Task: estimate the r2SCAN ΔSCF on r2SCAN+rVV10 geometries result for a C atom (bonded to H and 2 C) of intact adsorbed acetylacetone (enol) on clean α-Al2O3(1-102) surface (adsorption density 0.82 nm⁻²) (remark: not checked against measurements; at best metastable, as a reacted form is lower).
Answer: C 1s binding energy shift relative to C bonded to H and 2 C in gas-phase acetylacetone 0.72 eV, initial-state part of the C 1s shift (relative to C bonded to H and 2 C in gaseous Hacac) 1.72 eV and final-state (screening) part of the C 1s shift (relative to C bonded to H and 2 C in gaseous Hacac) -1.00 eV

Task: estimate the binary-encounter-Bethe (BEB) theory on G0W0 levels//ωB97X-D3(BJ) result for gaseous Si(NiPr2) (name: (diisopropylamido)silicon) (remark: not checked against measurements).
Answer: total electron ionization cross section at 8 eV 0.467 Å², total electron ionization cross section at 10 eV 1.15 Å², total electron ionization cross section at 12 eV 2.14 Å², total electron ionization cross section at 15 eV 4.59 Å², total electron ionization cross section at 20 eV 9.97 Å² and total electron ionization cross section at 30 eV 17.4 Å²

Task: estimate the ωB97M-V//r2SCAN+rVV10 result for the reaction Ca(HCOO)* + F* + HCOOH(g) → Ca(HCOO)2* + HF(g) at a top Ca atom (originally bonded to 7 F) on CaF2 (111) surface (1.52 nm² surface cell) (remark: not checked against measurements).
Answer: ΔE of ligand uptake 0.09 eV

Q: What does rev-vdW-DF2 give for the surface reaction HCOOH_ads → COOH_ads + H_ads on Rh(211) with 5.6 × 10¹⁴ cm⁻² of preadsorbed Cl (surface cell area 1.07 nm²) (remark: this method missed its lab check on clean surfaces' barriers; the barrier may be too high, as the path starts above the reactants' lowest state)?
A: The reaction barrier measured from the adsorbed reactant is 0.60 eV and the ΔE_TS relative to the clean surface (gas-phase reference for both) is 0.87 eV.

Q: What does HSE06 on r2SCAN geometries give for a Zn atom (bonded to 4 O; 3.84 Å from the defect) at an O vacancy holding one H (charge -1; as H on metal; the missing O was bonded to 3 In and 1 Zn; nearest metals In at 2.0 Å, Zn at 2.4 Å, In at 2.4 Å, In at 2.5 Å and Zn at 2.9 Å) in amorphous indium gallium zinc oxide with an atomic ratio of In:Ga:Zn = 2:1:3 (remark: such values missed their lab check; a learned potential made the glass; metals trap two of the electrons, and in HSE06 such forms are almost never as stable as charge +1; includes a lasting rearrangement of the glass)?
A: The nuclear quadrupole coupling constant C_Q of ⁶⁷Zn is 45.7 MHz.

Task: estimate the HSE06 on r2SCAN geometries result for InSb (F-43m) with Sn on 3.12% of the Sb sites (4.5×10²⁰ cm⁻³) (periodic array of neutral dopants, at the undoped r2SCAN+rVV10 lattice, no spin-orbit coupling) (remark: this method missed its lab check).
Answer: computed bandgap shift of the undoped host with the same number of holes and a uniform compensating background -0.012 eV, increase in the absorption threshold energy on adding the same number of holes to the undoped host in jellium 0.392 eV, optical effective mass m*_opt of the dopant-free host with as many holes and a uniform neutralizing background 0.369 m_e and unscreened ħω_p (undoped host, same hole concentration in jellium) 1.30 eV

Task: estimate the rev-vdW-DF2 result for the band of the Hf-Cl stretch of Cl bonded to Hf (the lower in wavenumber of 2 such; one mode per cell) at the reacting site after the step Ta-O-H* + HfCl4 → Ta-O-HfCl3* + HCl (earlier: TaCl5 binds at O-H and loses Cl as HCl, then H2O replaces the grafted group's Cl with OH, releasing HCl (four times)) on (101)-oriented alpha-cristobalite SiO2 with 4.9 Q3 Si-OH surface sites per nm² (cell area 1.6 nm²) (remark: not checked against measurements; the product may have lower forms; less sure, as it couples to atoms that were held).
Answer: out-of-plane IR intensity per cell 0.1 km/mol

Q: What does PBEsol on r2SCAN geometries give for Y on W's site in amorphous WSi2 (mean over sites) (remark: not checked against measurements; a learned potential made the glass; sites were chosen for an easy hop of the host's atom)?
A: The migration energy for exchange with a neighbouring W vacancy is 0.46 eV.

Task: estimate the ωB97X-D3(BJ) result for the reactant complex of the gas-phase protolysis AlCl3 + CH3SH → Al(CH3S)Cl2 + HCl (singlet).
Answer: entropy minus the summed entropies of the isolated reactants, all at 1 bar and 298 K -147.8 J/(mol K) and total Hirshfeld charge of the reactant 1 fragment -0.35 e

Q: What does r2SCAN meta-GGA give for a Ga atom (with a share of the trapped electrons; neighbours O at 1.94, 1.98, 2.07 and 2.25 Å; nearest metal Zn at 2.53 Å; 1.91 Å from the defect) at an O vacancy holding one H (charge -1; as H on metal; the missing O was bonded to 1 In, 1 Ga and 2 Zn; nearest metals Zn at 1.3 Å, Ga at 1.9 Å, Zn at 1.9 Å, In at 2.6 Å and Ga at 3.2 Å) in a-InGaZnO4 (cooling rate 3 K/ps) (remark: such values missed their lab check; a learned potential made the glass; it may ionize in a larger cell; metals trap two of the electrons, and in HSE06 such forms are almost never as stable as charge +1)?
A: The ⁷¹Ga C_Q is -18.4 MHz and the η_Q is 0.52.

Task: estimate the LC-ωPBE-D3(BJ)/SMD//B3LYP-D4 result for the aqueous-phase oxidation of SiH2(GeH3)-GeH3 (a cluster representing SiGe) at the Si-Ge bond by the HO2⁻ ion (no further explicit waters, etchant at 1 mol/L, an alternative to the lowest path found, multistep oxidation) (remark: this method missed its lab check; rough, as a constrained structure stands in for a saddle; with so few waters the barrier may be far off; ωB97M-V's barriers for Ge and SiGe are far above those from measured etch rates).
Answer: ΔG‡ at 25 °C (maximum rise in G from the reactants or any prior minimum) 68.4 kJ/mol

Task: estimate the r2SCAN+rVV10//rev-vdW-DF2 result for the reaction Al(CH3CH(CH2)CH3)I* → AlI* + CH3CH(CH2)CH3* on Al/Cu-terminated θ-CuAl2(101) (remark: this method puts whole depositions too far uphill).
Answer: reaction energy with each species adsorbed separately 0.06 eV

Task: estimate the transition-state theory on r2SCAN+rVV10 result for the reaction Si-O + H2S → Si-SH + H-O of one molecule with one Si-O bond in Si30C10O55H30 model of organosilicate glass (SiCOH) with a methyl-to-silicon ratio of 1:3 (one typical bond, r = 1.6 Å, θ(Si–O–Si) = 145°, nearest neighbors of attacked Si: 4 O, of leaving O: 2 Si) (remark: not checked against measurements; the glass is a bond-switching model; may be several orders of magnitude too high; no tunnelling or back reaction).
Answer: log₁₀ of the elementary-step rate constant in s⁻¹ once the molecule has reached the bond, at 25 °C -35.4 and log10 of the reaction rate per bond in s⁻¹ at 25 °C, in equilibrium with the gas at 1 bar -37.7

Q: What does HSE06 ΔSCF on r2SCAN+rVV10 geometries give for a Hf atom (in C8H25HfN4; bonded to 4 N, and to 2 O of the surface) of reacted Hf(NMe2)4 (split into C6H18HfN3 (on O) and C2H7N (with H from the slab, with no bond to the surface)) on OH/H-terminated AlN(10-10) (one OH on each top-layer Al, one H on each top-layer N) (adsorption density 1.08 nm⁻²) (remark: not checked against measurements; the surface is metastable, as it has a lower form; other products may be lower; less sure for a transition metal in a compound)?
A: The Hf 4f7/2 binding energy shift relative to Hf bonded to 4 N in gas-phase Hf(NMe2)4 is -0.56 eV.

Q: What does r2SCAN ΔSCF on r2SCAN+rVV10 geometries give for an F atom (bonded to C, and to Ti of the surface) of intact adsorbed hexafluoroacetylacetone (enol) on bare anatase TiO2(101) (coverage 0.86 per nm²) (remark: not checked against measurements; at best metastable, as a reacted form is lower)?
A: The F 1s binding energy shift relative to F bonded to C in gas-phase hexafluoroacetylacetone (1.32 Å from its heavy neighbor) is -1.52 eV, the initial-state part of the F 1s shift (relative to F bonded to C in gaseous Hhfac, 1.32 Å from its heavy neighbour) is 0.13 eV and the final-state (screening) part of the F 1s shift (relative to F bonded to C in gaseous Hhfac, 1.32 Å from its heavy neighbour) is -1.65 eV.

Q: What does r2SCAN+rVV10 give for bismuth cluster (n = 4) on a bare RuO2(110) substrate (before reaction with the surface) (remark: this method missed its lab check; the slab's magnetism may be an artefact)?
A: The E(heaped or upright) − E(flat-lying) is 0.66 eV.

Task: estimate the rev-vdW-DF2//r2SCAN+rVV10 result for MoF6 adsorbed on hydroxylated monoclinic HfO2(001), with 7.6 bridging OH per nm² (coverage 0.95 per nm², intact) (remark: not checked against measurements; at best metastable, as a reacted form is lower in r2SCAN+rVV10).
Answer: electronic adsorption energy ΔE_ads, exothermic negative -1.13 eV

Q: What does RPBE on r2SCAN geometries give for solute Sc atoms in Al3Ti (I4/mmm) (chemical-potential range limited by precipitation of the pure elements or by vacancies forming spontaneously, without other compounds as competing phases) (remark: the same calculation in r2SCAN missed its lab check; this route is in doubt)?
A: The Q (V_Al mechanism, equilibrium, Ti-rich, from the most stable site) is 2.72 eV and the equilibrium activation energy Q for diffusion via Al vacancies in the Al-rich limit, measured from its lowest-energy site is 5.00 eV.

Q: What does HSE06 hybrid DFT give for a Ge vacancy near the interface of pseudomorphic Si on Si0.75Ge0.25(001) (2.1 Å into the Si0.75Ge0.25 from interface 1, at a site bonded to 4 Si) (remark: one site in one model; one charge is only metastable; this method missed its lab check)?
A: The ε(+2/+1) − E_VBM, Si0.75Ge0.25 is -0.16 eV, the E_CBM(Si0.75Ge0.25) − ε(+2/+1) is 1.16 eV, the Fermi energy relative to the Si VBM at which charge states +2 and +1 are equally stable is 0.01 eV and the trap depth below the Si conduction band, +2/+1 transition is 0.97 eV.

Task: estimate the r2SCAN-D4/SMD//B3LYP-D4 with no outer waters result for the aqueous conversion of [Ce(SO3)(H2O)7]⁺ (capped square antiprismatic, doublet, ligand bound by 2 O) to [Ce(SO3)(H2O)8]⁺ (tricapped trigonal prismatic, doublet, ligand bound by 1 O) (balanced by liquid water; ligand, in any protonation state: sulfite) (remark: not checked against measurements; Ce's f orbital was held fixed, which can move it by several kJ/mol).
Answer: ΔG⦵ at 25 °C 10.5 kJ/mol

Q: What does r2SCAN+rVV10 give for a rutile TiO2/SnO2 (101) superlattice (layers alternately 1 and 3 cation planes thick, stress-free, Pc space group) (remark: not checked against measurements)?
A: The ⟨Ti–X⟩ bond length is 1.958 Å, the shortest Ti bond length is 1.879 Å, the ECN of Ti is 5.6, the maximum Ti displacement from the ideal position is 0.14 Å, the ⟨Sn–X⟩ bond length is 2.057 Å and the shortest Sn bond length is 2.040 Å.

Q: What does HSE06 on r2SCAN geometries give for an O atom (bonded to 2 In and 1 Zn; 2.98 Å from the defect) at an O vacancy holding one H (charge -1; as H on metal; the missing O was bonded to 3 In and 1 Zn; nearest metals Zn at 1.7 Å, In at 1.9 Å, In at 2.0 Å, In at 2.4 Å and Ga at 3.7 Å) in amorphous In-Ga-Zn oxide (In:Ga:Zn = 2:1:1) (remark: such values missed their lab check; a learned potential made the glass; it may ionize in a larger cell; metals trap two of the electrons, and in HSE06 such forms are almost never as stable as charge +1)?
A: The C_Q (e²qQ/h) of ¹⁷O is 3.30 MHz.

Task: estimate the RPBE result for a 2-atom Rh cluster on θ-TaN(0001) with a full layer of NH in the sites of the next N (most stable structure located, not reacted with the substrate) (remark: the same calculation in r2SCAN+rVV10 missed its lab check; a much lower form counts as reacted only by a slightly stretched bond; the intact adatom is only metastable; rests on an intact structure that is metastable against reacting with the surface; an idealized termination).
Answer: average adatom–adatom binding energy per atom of the cluster, isolated-adatom reference (positive = attractive) 0.74 eV and energy cost of splitting off one atom as an isolated adatom 1.48 eV

Q: What does DD-PBE0 on HSE06 geometries give for an oxygen vacancy paired with a tantalum atom occupying a hafnium lattice site in ZrHfO4 (Pc) (polar orthorhombic phase, Hf and Zr in alternate (001) planes, charge 0, spin 1/2, on the O site with 2 Hf and 2 Zr at a mean 2.19 Å, about C1 symmetry, nucleus: Zr with 6 O at 2.07 to 2.36 Å, 3.27 Å from the atom with the most spin) (remark: not checked against measurements)?
A: The ⁹¹Zr quadrupole coupling constant C_Q is -19.9 MHz.

Q: What does r2SCAN meta-GGA give for I bound to a monovacancy in W (Pm-3n) (energetically preferred W site, 14 W in the coordination shell of I)?
A: The I Bader charge is -0.51 e and the QTAIM atomic basin volume of I is 19.6 Å3.

Q: What does r2SCAN meta-GGA give for interstitial oxygen paired with a hafnium atom occupying an yttrium lattice site in C-type Y2O3 (charge -2, C1 symmetry, atom: the defect's O, with 1 Hf, 3 Y and 6 O as neighbours)?
A: The Einstein frequency along the stiffest axis (all other atoms fixed) is 559 cm^-1, the Einstein-oscillator wavenumber ν̃_E for one atom vibrating along its second-stiffest axis in an otherwise rigid lattice is 503 cm^-1 and the Einstein wavenumber along the softest principal axis (all other atoms fixed) is 423 cm^-1.

Q: What does HSE06 on r2SCAN geometries give for an O atom (bonded to 1 Ga and 3 Zn; 3.50 Å from the defect) at interstitial H (charge -1; as a hydroxyl; nearest metals Zn at 2.5 Å, Zn at 2.5 Å, Zn at 2.8 Å, Zn at 2.9 Å and Ga at 3.0 Å) in amorphous gallium-zinc oxide (1:5 Ga:Zn) (remark: such values missed their lab check; a learned potential made the glass; metals trap two of the electrons, and in HSE06 such forms are almost never as stable as charge +1; includes a lasting rearrangement of the glass)?
A: The C_Q (e²qQ/h) of ¹⁷O is 3.01 MHz.

Q: What does r2SCAN meta-GGA give for B substituting for Si at the Σ9 (221)[1-10] symmetric tilt grain boundary in diamond-cubic Si (substituting for Si 2.9 Å from the boundary plane, charge -1, one solute atom per 1.33 nm²) (remark: not checked against measurements; no finite-size charge correction)?
A: The dopant or impurity segregation energy, bulk Si substitutional site as zero (negative if trapped) is 0.03 eV.

Q: What does binary-encounter-Bethe (BEB) theory on G0W0 levels//ωB97X-D3(BJ) give for gaseous Hf(NMe2)2(OMe) (name: bis(dimethylamido)(methoxo)hafnium) (remark: not checked against measurements)?
A: The k_ion (Maxwellian electrons, k_BT = 2 eV) is 2.4e-15 m³/s, the k_ion (Maxwellian electrons, k_BT = 3 eV) is 1.1e-14 m³/s, the k_ion (Maxwellian electrons, k_BT = 5 eV) is 5.1e-14 m³/s and the k_ion (Maxwellian electrons, k_BT = 10 eV) is 2.2e-13 m³/s.

Q: What does r2SCAN+rVV10 give for WF6(ads) on bare monoclinic-phase WO3(001) (associative (non-dissociative) adsorption at 0.92 nm⁻²)?
A: The substrate deformation energy E_def,sub is 0.05 eV, the deformation energy of the adsorbate is 0.06 eV, the adsorbate-surface interaction energy E_int at the adsorbed geometry is -0.80 eV and the dispersion component of the adsorption energy from the nonlocal correlation functional is -0.35 eV.

Q: What does r2SCAN meta-GGA give for bulk AlP (F-43m) in which Se substitutes for 6.25% of the P (N_Se = 1.5×10²¹ cm⁻³) (periodic dopants in charge state q = 0, undoped lattice parameters from r2SCAN, w/o SOC) (remark: not checked against measurements)?
A: The number of free electrons per dopant atom is 1.

Q: What does transition-state theory on r2SCAN+rVV10 give for the reaction Si-O + H2 → Si-H + H-O of one molecule with one Si-O bond in amorphous Si4O5N2 (at one 1.62 Å bond picked as typical, with the attacked Si bonded to 3 O and 1 N, and the leaving O to 2 Si at an angle of 124° to the bond) (remark: not checked against measurements; a learned potential made the glass; may be several orders of magnitude too high; the attacked bond doesn't fully break; no tunnelling or back reaction)?
A: The log₁₀ of the elementary-step rate constant in s⁻¹ once the molecule has reached the bond, at 25 °C is -34.2 and the log10 of the reaction rate per bond in s⁻¹ at 25 °C, in equilibrium with the gas at 1 bar is -38.0.